| Crystal | Symmetry | System | Functional | Result |
|---|---|---|---|---|
| hexagonal MnFeAs | P-62m | - | PBEsol+DMFT | largest screened d-shell local moment in the paramagnetic phase 3.022 μ_B; instantaneous d-shell moment (maximum over sites) 3.284 μ_B |
| AgRhF4 | Cmmm | Pd substituting for Rh, 25% Pd | PBEsol+DMFT | largest screened d-shell local moment in the paramagnetic phase 1.766 μ_B; instantaneous d-shell moment (maximum over sites) 1.830 μ_B |
| La2MnIr3Si4 | P-4m2 | neutral Ir vacancy (4-fold site), 30-atom cell | PBEsol+DMFT | largest screened d-shell local moment in the paramagnetic phase 3.249 μ_B; instantaneous d-shell moment (maximum over sites) 3.457 μ_B |
| orthorhombic MnZnSnSe4 | Imma | - | PBEsol+DMFT | largest screened d-shell local moment in the paramagnetic phase 4.461 μ_B; instantaneous d-shell moment (maximum over sites) 4.507 μ_B |
| VPt8 | - | (110) slab, ~12 Å thick, outermost Pt replaced by Au | PBEsol+DMFT | largest screened d-shell local moment in the paramagnetic phase 0.610 μ_B; instantaneous d-shell moment (maximum over sites) 1.954 μ_B; quasiparticle mass enhancement 1.172 |
| Rh2Al3 | P-3m1 | - | PBEsol+DMFT | largest screened d-shell local moment in the paramagnetic phase 0.034 μ_B; instantaneous d-shell moment (maximum over sites) 1.094 μ_B; quasiparticle mass enhancement 1.042 |
| Fe2NiGa | F-43m | - | PBEsol+DMFT | largest screened d-shell local moment in the paramagnetic phase 2.378 μ_B; instantaneous d-shell moment (maximum over sites) 2.643 μ_B |
| CsCl-type NiMn | - | Cd(Mn) center, on 1 of 16 sublattice sites | PBEsol+DMFT | largest screened d-shell local moment in the paramagnetic phase 3.657 μ_B; instantaneous d-shell moment (maximum over sites) 3.786 μ_B |
| MnGaGe | P4/nmm | Sn substituting for Mn, 1 in 8 | PBEsol+DMFT | largest screened d-shell local moment in the paramagnetic phase 2.725 μ_B; instantaneous d-shell moment (maximum over sites) 3.099 μ_B |
| chalcopyrite copper aluminium disulphide | - | Pd(Al) center, on 1 of 8 sublattice sites | PBEsol+DMFT | largest screened d-shell local moment in the paramagnetic phase 0.085 μ_B; instantaneous d-shell moment (maximum over sites) 0.660 μ_B |
| cubic TiAl7 | Fm-3m | Al(Ti)⁰ center, supercell size: 32 atoms | PBEsol+DMFT | largest screened d-shell local moment in the paramagnetic phase 0.226 μ_B; instantaneous d-shell moment (maximum over sites) 1.697 μ_B |
| orthorhombic TaMoIr2Co4 | Amm2 | Re(Mo) center, on 1 of 4 sublattice sites | PBEsol+DMFT | largest screened d-shell local moment in the paramagnetic phase 0.351 μ_B; instantaneous d-shell moment (maximum over sites) 1.773 μ_B |
| CaNd2Ni4Ga2 | C2/m | - | PBEsol+DMFT | largest screened d-shell local moment in the paramagnetic phase 0.055 μ_B; instantaneous d-shell moment (maximum over sites) 1.001 μ_B; quasiparticle mass enhancement 1.174 |
| rhombohedral Nb2CrFe3 | R-3m | - | PBEsol+DMFT | largest screened d-shell local moment in the paramagnetic phase 0.436 μ_B; instantaneous d-shell moment (maximum over sites) 1.992 μ_B |
| tetragonal IrNi3 | P4/mmm | (110) facet, 7.3 Å thick | PBEsol+DMFT | largest screened d-shell local moment in the paramagnetic phase 0.586 μ_B; instantaneous d-shell moment (maximum over sites) 1.054 μ_B; quasiparticle mass enhancement 1.876 |
| monoclinic MnTe2S6 | C2/m | V(S)⁰ center (next to 1 Mn), supercell size: 27 atoms | PBEsol+DMFT | largest screened d-shell local moment in the paramagnetic phase 4.011 μ_B; instantaneous d-shell moment (maximum over sites) 4.130 μ_B |
| triclinic NbVMnSe4 | P1 | - | PBEsol+DMFT | largest screened d-shell local moment in the paramagnetic phase 3.949 μ_B; instantaneous d-shell moment (maximum over sites) 4.049 μ_B |
| monoclinic Ag2MnCr2S6 | C2/m | (010) facet, 10.2 Å thick | PBEsol+DMFT | largest screened d-shell local moment in the paramagnetic phase 3.274 μ_B; instantaneous d-shell moment (maximum over sites) 3.486 μ_B |
| rhombohedral Sc3MnS6 | R3 | La(Sc) center (site 1 of 3), on 1 of 9 sublattice sites | PBEsol+DMFT | largest screened d-shell local moment in the paramagnetic phase 4.401 μ_B; instantaneous d-shell moment (maximum over sites) 4.455 μ_B |
| Ni2Zn2Ge | P-3m1 | (10-10) surface, 3.4 Å film | PBEsol+DMFT | largest screened d-shell local moment in the paramagnetic phase 0.054 μ_B; instantaneous d-shell moment (maximum over sites) 0.923 μ_B; quasiparticle mass enhancement 1.193 |
| hexagonal CoNiCu2 | P-6m2 | Zn(Co) center, 25% Zn-doped | PBEsol+DMFT | largest screened d-shell local moment in the paramagnetic phase 1.095 μ_B; instantaneous d-shell moment (maximum over sites) 1.685 μ_B |
| triclinic CuPtF6 | P-1 | - | PBEsol+DMFT | largest screened d-shell local moment in the paramagnetic phase 0.960 μ_B; instantaneous d-shell moment (maximum over sites) 0.990 μ_B |
| orthorhombic RuIrO4 | Cmmm | - | PBEsol+DMFT | largest screened d-shell local moment in the paramagnetic phase 0.369 μ_B; instantaneous d-shell moment (maximum over sites) 1.507 μ_B |
| Hf2CoNi6 | - | (001) slab, thickness ≈ 12 Å, indices referred to the ordered cell | PBEsol+DMFT | largest screened d-shell local moment in the paramagnetic phase 0.425 μ_B; instantaneous d-shell moment (maximum over sites) 1.468 μ_B; quasiparticle mass enhancement 1.569 |